| formula | symmetry | functional | calculated band gap [eV] |
|---|---|---|---|
| MgCd3S3Te | Pmn21 | TASK | 3.00 |
| Ti2Cu | I4/mmm | HSE06 | 0.00 |